When the [Ni(C3H4N2)3(H2O)3]²⁺ complex in water (octahedral, triplet, ligand bound by 3 ring N, protonated at ring N ×3; ligand, in any protonation state: imidazole) is calculated with ωB97M-V/SMD//B3LYP-D4 with no outer waters, the lowest Wiberg bond order from Ni to the ligand's ring N is 0.22, the highest Wiberg bond order from Ni to the ligand's ring N is 0.23 and the nickel–water Wiberg bond order (WBO) is 0.13.